Ca4Ga3Al (space group Pmm2); r2SCAN; worst-axis ρ0λ: 47.3 ×10⁻¹⁶ Ω m²
Ni8GaGe2 (space group C2/m, monoclinic); r2SCAN; reflectivity for light of wavelength 450 nm: 47 %; reflectivity for light of wavelength 550 nm: 54 %; reflectivity for light of wavelength 633 nm: 60 %; reflectivity for light of wavelength 650 nm: 61 %